Computed values

r2SCAN gives a neutral missing Hg atom (next to 4 Te) in Cd3Hg3SeTe5 [#1] (simulation box of 24 atoms) a mean radial displacement of the defect's first coordination shell (positive outward) of -0.251 Å and a maximum atomic displacement in the host lattice of 0.303 Å. r2SCAN predicts that VPd6Cu5 [Cmmm] has an E_form of -0.17 eV per atom.